Simulation summary

compound, space group, system, theory, remark, surface energy γ [J/m2]
Ti3GeC(110) slab, Cmcm, 9.1 Å thick film, HSE06, doubtful: it includes the strain energy of another functional's geometry, 2.7